According to optB88-vdW//rev-vdW-DF2, cyclo[C(C)CHCHCHCH]/δ-Ni₂Si(100), Ni-terminated (axes b < a < c) (remark: the same calculation in rev-vdW-DF2 missed its lab check) has a formation energy referenced to gas-phase CH₄ and H₂ of 7.08 eV.
At the r2SCAN-D4//ωB97X-D3(BJ) level, dissociative electron capture by Ta(CF₃)F₄ in the gas phase giving TaF₄ + CF₃⁻ (remark: not checked against measurements) shows a thermochemical onset at 0 K of 1.16 eV.
According to HSE06 ΔSCF on r2SCAN geometries, a nearest-neighbor Mg_Ga–Gaᵢ pair in β-Ga₂O₃ in #12 (charge +2, on the Ga site with 4 O at 1.84 to 1.87 Å and the Ga site with 6 O at 1.94 to 2.07 Å, atom: Mg with 6 O at 1.85 to 2.46 Å and 1 Ga at 2.55 Å, part of the defect) (remark: such values missed their lab check, which had only other elements; the frozen core may make Mg's shifts 10 to 20% too large) has a ΔEB(Mg 2p) relative to Mg_Ga (q = -1) of 1.94 eV.
At the transition-state theory on rev-vdW-DF2//r2SCAN+rVV10 level, the reaction Si2Cl6 → Si2Cl5* + Cl* on bare tungsten(110) (1.13 nm² cell, gas at 10 Pa) (remark: this method missed its lab check on sticking probabilities; a lower, reacted state exists; with estimated vibrations) shows a log10 of the net rate per site in s⁻¹ at 150 °C, for this reaction in the absence of competing ones of 4.0, a log10 of the net rate per site in s⁻¹ at 250 °C, for this reaction in the absence of competing ones of 3.4, a log10 of the net rate per site in s⁻¹ at 350 °C, for this reaction in the absence of competing ones of 2.8 and a log10 of the net rate per site in s⁻¹ at 450 °C, for this reaction in the absence of competing ones of 2.4.
According to TASK, O_i point defect near the interface of a-HfO₂ on a-InGaZnO₄ (3.9 Å into the amorphous HfO2 from interface 1, bonded to 3 Hf + 1 O at charge +2, bonded to 3 Hf at charge -2) (remark: one site in one model; a metastable level in HSE06; the glass itself may hold the carrier; not converged with the cell's size; the same calculation in HSE06 missed its lab check) has a trap energy ET − EV for the +1/0 transition, with respect to the a-InGaZnO₄ valence band of 0.87 eV and a trap energy ET − EV for the 0/-1 transition, with respect to the a-InGaZnO₄ valence band of 1.92 eV.
According to HSE06 on r2SCAN+rVV10 geometries, polar orthorhombic (Pca2_1) HfO₂, Al on 6.25% of cation sites, compensating O vacancies on 1.56% of O sites, uncompensated O vacancies on 1.56% of O sites (stress-free, one quasi-random Hf30Al2O62 cell, uniform polarization reversal through the tetragonal structure) (remark: not checked against measurements; the tetragonal structure is distorted) has a ΔEsw (switching barrier) of 74.2 meV per formula unit.
According to r²SCAN, Al₀.₇₅Sc₀.₂₅N in the flat-layer P6_3/mmc-type hexagonal structure (planarity imposed), 4.17% of cation sites occupied by B (stress-free, one quasi-random Al34Sc12B2N48 cell) (remark: not checked against measurements) has a lattice parameter a of 3.352 Å and a unit-cell parameter c of 4.326 Å.
At the r²SCAN level, a Zn atom (bonded to 4 O; 3.08 Å from the defect) at an O vacancy holding two H (charge +2; as one H on metal and a hydroxyl; the missing O was bonded to 2 In and 1 Zn; nearest metals Zn at 1.9 Å, In at 2.0 Å, In at 2.3 Å, In at 3.2 Å and In at 3.4 Å) in amorphous indium zinc oxide with an atomic In:Zn ratio of 1:1 (remark: such values missed their lab check; a learned potential made the glass) shows a ⁶⁷Zn NMR quadrupolar coupling parameter C_Q of -21.7 MHz and an asymmetry parameter of the nuclear quadrupole interaction of 0.49.
At the r2SCAN+rVV10 level, t-phase Hf₀.₅Zr₀.₅O₂ (space group P42/nmc) with 37.5 cation% Ce (stress-free, one quasi-random Ce12Hf10Zr10O64 cell) shows a CN_eff(Ce) of 7.6, an average bond length lav of Ce of 2.311 Å, a CN_eff(Hf) of 6.7, an average bond length lav of Hf of 2.154 Å, a CN_eff(Zr) of 6.7 and an average bond length lav of Zr of 2.172 Å.
According to PBE0-D3(BJ)//ωB97X-D3(BJ), gaseous TiCp⁺ (triplet, cation of: (cyclopentadienyl)titanium) (remark: the singlet is spin-contaminated, so the true gap is probably about twice this) has a triplet-to-singlet electronic energy change of 0.39 eV.
According to ωB97M-V/C-PCM//B3LYP-D4, the aqueous cleavage of the In-N bond of [In(OH)3-NH2]⁻ (a cluster model of InN in an alkali) by HF (3 further explicit waters, etchant at 1 mol/L, a path on which the metal first binds the new group) (remark: this method missed its lab check; the metal has fewer neighbors than in many solids, so may react far more easily than its film; the metal may hold too few waters; ωB97M-V's barriers on metals are below measured ones) has a Δ‡G at 25 °C (greatest increase from the reactants or any preceding local minimum) of 40.1 kJ mol⁻¹ and a log10 of the Eyring rate constant per bond (s⁻¹) at 25 °C and 1 M etchant of 5.8.
At the r2SCAN ΔSCF on r2SCAN+rVV10 geometries level, a C atom (in C2H5; bonded to 2 H and C, and to 3 Cu of the surface) of reacted ZnEt2 (split into C2H5Zn (on Cu) and C2H5 (on Cu)) on clean (111) surface of copper (coverage 0.67 per nm²) (remark: its lab check passed, but had no case like this; other products may be lower) shows an EB(C 1s) (EF = 0, calibrated to one experimental line) of 283.66 eV.
At the r2SCAN with semicore states level, an O atom (bonded to 1 In and 2 Ga at 1.83 to 2.19 Å) in amorphous indium gallium zinc oxide with an atomic ratio of In:Ga:Zn = 1:3:2 (defect-free, quenched sample 4) (remark: such values missed their lab check; a learned potential made the glass) shows a ¹⁷O C_Q of 5.63 MHz.
According to rev-vdW-DF2, Ni adatom on a freestanding 2H-MoTe₂ monolayer (remark: the same atoms are lower as another defect; not checked against measurements) has a binding energy of the free neutral atom to the sheet (positive if bound) of 3.11 eV.
At the DD-PBE0 on HSE06 geometries level, Coᵢ in GaN (charge +2, spin 3/2, about C3v symmetry, nucleus: Ga with 4 N at 1.84 to 2.09 Å and 1 Co at 2.33 Å, 2.33 Å from the atom with the most spin, mean of 3 alike) shows an e²qQ/h for ⁶⁹Ga of -51.0 MHz and a spin density integrated over the atom's Voronoi cell of -0.004 electrons.
At the transition-state theory on r2SCAN+rVV10 level, the reaction BCl3 → BCl2* + Cl* on dried amorphous SiO2, with strained, exposed Si and 1.4 free OH per nm² (1.45 nm² cell, gas at 10 Pa) (remark: this method missed its lab check on sticking probabilities; one patch of a glass that a learned potential made; the slab has a lower form) shows an Arrhenius activation energy referenced to the adsorbed state at 250 °C of 0.31 eV, a log10(A / s⁻¹) for the reaction from the adsorbed state at 250 °C of 13.0, a decadic logarithm of the rate coefficient in s⁻¹ for reaction out of the adsorbed state at 250 °C of 10.0, a log10(k_rev/s⁻¹) at 250 °C of -3.5 and a log10 of the one-way (forward) rate per site in s⁻¹ at 250 °C, with no reverse reaction of 2.2.
According to r²SCAN, N in fcc Ir at the Σ = 11 symmetric tilt boundary, GB plane (113), rotation axis [11̄0] (one solute atom per 0.86 nm²) (remark: only its sign was checked against measurements) has a Rice-Wang change in work of separation per solute atom, solute left in its as-cleaved position (negative if embrittling) of -2.88 eV and a change in ideal work of separation per area, solute remaining where cleavage leaves it of -0.54 J/m².
At the HSE06 on r2SCAN+rVV10 geometries level, polar orthorhombic (Pca21) HfO₂ with Al on 18.8% of the cation sites and compensating vacancies on 4.69% of the O sites (stress-free, one quasi-random Hf26Al6O61 cell, lowest unconstrained path found for polarization reversal in 32 formula units) (remark: not checked against measurements; the polar phase is strongly distorted) shows a ΔEsw (switching barrier) of 1.3 meV per formula unit.
According to r2SCAN+rVV10//rev-vdW-DF2, the dissociation step *Co(CH₃)Cl → *CoCl + *CH₃ on the (0001) facet of Co (remark: this method puts whole depositions too far uphill) has an energy of reaction with all species adsorbed separately of -0.16 eV.
At the HSE06 on r2SCAN+rVV10 geometries level, polar orthorhombic (Pca21) ZrO₂ with Be on 3.12% of the cation sites and compensating vacancies on 1.56% of the O sites (stress-free, one quasi-random Zr31BeO63 cell, lowest unconstrained path found for polarization reversal in 32 formula units) shows a calculated band gap Eg (at the transition state) of 5.58 eV.
According to rev-vdW-DF2, solid Ti(mmp)2(OtBu)2 (molecular crystal, space group P212121, 4 formula units per primitive cell, hypothetical packing copied from the Hf analogue, an ordered model of a disordered crystal) has a ρ_calc of 1.214 g cm⁻³, a minimum cell length of 9.788 Å, a second-largest lattice constant of 10.546 Å and a largest lattice constant of 21.216 Å.
At the LAK + Boltzmann transport with a constant mean free path level, SrPt₂As₂ in #14 (r2SCAN structure, axes b < c < a) (remark: the same calculation in r2SCAN missed its lab check; a component's sign depends on the scattering that is assumed; so anisotropic that a polycrystal's value can lie far from the mean) shows a low-field ordinary Hall constant at 295 K, averaged over field directions (positive if hole-like) of -0.027 ×10⁻¹⁰ m³/C.
According to HSE06+rVV10 on r2SCAN+rVV10 geometries, single Au atom on freestanding 1H-WSe₂ monolayer with two adjacent Se vacancies in the top Se layer (remark: not checked against measurements) has an out-of-plane diffusion barrier across the sheet from the top side, from the landing site of 4.76 eV and a bottom-to-top penetration barrier (Eb) from the as-landed adsorbed state of 2.28 eV.
According to HSE06-D3(BJ)//r2SCAN+rVV10, the reaction O-H* + Ru(EtCp)2 → O-Ru(EtCp)* + EtCpH (Ru(EtCp)2 = bis(ethylcyclopentadienyl)ruthenium) at a full inhibitor layer of acetylacetone (enol) (bound by Hacac + OH* → C5H7O2* + H2O; 3.1 per nm²), less one molecule per cell, on OH-terminated amorphous Ta₂O₅ (4.7 OH nm⁻²) (1.27 nm² cell) (remark: not checked against measurements; a lower path may exist; one patch of a glass that a learned potential made; the slab has a lower form) has a transition-state energy relative to the separated reactants of 1.39 eV, an activation energy Ea referenced to the adsorbed state of 2.59 eV and a ΔETS, inhibited minus uninhibited surface, each at its best site of 1.30 eV.